Compound, Symmetry, Case, Method, Remark, Result
trigonal NOP, "P32, trigonal", -, r2SCAN meta-GGA, -, lowest Γ-point phonon frequency excluding acoustic modes (imaginary reported as negative) 168.8 1/cm; average κL at 300 K 17.21 W/(m K); phonon thermal conductivity κph in the plane normal to c at 300 K 12.95 W/(m K); lattice thermal conductivity parallel to c (300 K) 25.73 W/(m K); lattice thermal conductivity (κxx + κyy + κzz)/3 at 300 K with one isotope per element 17.22 W/(m K)
TiZn5, Cmmm, -, PET-MAD-S 1.6 (machine-learned potential), -, lowest Γ-point phonon frequency excluding acoustic modes (imaginary reported as negative) 98.91 1/cm
tetragonal Al2Nb2Zr, "P4/mbm, tetragonal", -, DFT (PBEsol), -, mean atomic volume 17.7 Å³/atom
monoclinic Cu4S4SeSi2Te, "Cm, monoclinic", -, evGW0@r2SCAN, -, theoretical bandgap 1.10 eV
orthorhombic C2GePb3, "Imm2, orthorhombic", -, HSE06 hybrid DFT, -, formation energy from the elements 1.20 eV atom⁻¹
trigonal ordered CrS1.5Se0.5, "P3m1, trigonal", 2 GPa, LDA+U, -, lowest Γ-point phonon frequency excluding acoustic modes (imaginary reported as negative) 34.41 1/cm
MgRhZn, Pm, -, HSE06 hybrid DFT, -, theoretical bandgap 0.00 eV
monoclinic CdORb2Se2Zn, "Cm, monoclinic", -, mBEEF, -, theoretical bandgap 2.24 eV
monoclinic As2Ga2In2NP, "Pm, monoclinic", -, MS1, -, mean atomic volume 21.7 Å³/atom
LaY2CuO6, Pm, -, MS-PBEl, -, mean atomic volume 13.7 Å³/atom
rhombohedral BiInPd3Sn, "R3, rhombohedral", -, DFT (PBEsol), -, theoretical bandgap 0.00 eV
In2SbTe, P4/mmm, -, RPA@r2SCAN, -, formation energy from the elements -0.21 eV atom⁻¹
rhombohedral Ba4BrHN2, "R-3m, rhombohedral", -1.5% biaxial strain parallel to (0001), r2SCAN meta-GGA, -, mean atomic volume 26.1 Å³/atom
monoclinic As2CaO6, "C2/m, monoclinic", -, DD-RSH-CAM+SOC, -, theoretical bandgap 7.25 eV
CdZn2Te3, P3m1, at 1.5 GPa, PBEsol+D3(BJ), -, lowest Γ-point phonon frequency excluding acoustic modes (imaginary reported as negative) 14.52 1/cm
cubic Pb2Pt, "Fm-3m, cubic", -, r2SCAN meta-GGA, -, electronic density of states near the Fermi level (within about 0.2 eV) 0.465 states/eV per atom; mean carrier speed at the Fermi energy 9.218 10⁵ m/s
BeHg3S4, P-43m, -, DFT (PBEsol), without LO-TO splitting, maximum zone-center phonon frequency (no LO-TO splitting) 480 1/cm
cubic GaLiPtZr, "F-43m, cubic", -, r2SCAN meta-GGA, -, static dielectric constant κ 24.1
W2TaB2, P4/mbm, -, DFT (PBEsol), -, intrinsic resistivity at 300 K 31.0 μΩ cm
monoclinic Al4As2NP, "Pm, monoclinic", -, DFT-LDA, doubtful: it includes the strain energy of another functional's geometry, formation energy from the elements -0.62 eV atom⁻¹
monoclinic CdSSe5Zn5, "Pm, monoclinic", -, HSE06 hybrid DFT, -, theoretical bandgap 2.28 eV
BaYPt2, P4/mmm, -, r2SCAN meta-GGA, -, mean atomic volume 24.4 Å³/atom
La3AlC, Pm-3m, -, DFT-LDA, -, mean atomic volume 26.9 Å³/atom
monoclinic S6Se2SnTiZr2, "Cm, monoclinic", -, r2SCAN+D3(BJ), -, average distance between Ti and its 6 nearest neighbours 2.526 Å; average distance between Sn and its 6 nearest neighbours 2.626 Å